Calculated properties

Crystal; Space group; Case; Method; V/N [Å3/atom]
TaP; P63/mmc; under 5 GPa; PBEsol; 15.1
CoIrMo2; P3m1; +1% isotropic strain within the (0001) plane; PBEsol; 14.1